Simulation summary

r²SCAN run on orthorhombic V2WFe (Pmma, orthorhombic) finished: formation energy = 0.0 eV/atom
r²SCAN+rVV10 run on rhombohedral Ba2RhCu (R3m, rhombohedral) finished: formation energy = -0.2 eV/atom